Calculated properties

rhombohedral perovskite LaAlO3, F(O)–N(O) pair
functional: HSE06 hybrid DFT
transition level ε(5+/4+) measured from the VBM: 0.69 eV
transition level ε(5+/4+) measured down from the CBM: 4.77 eV
transition level ε(+/0) measured from the VBM: 1.87 eV
transition level ε(+/0) measured down from the CBM: 3.59 eV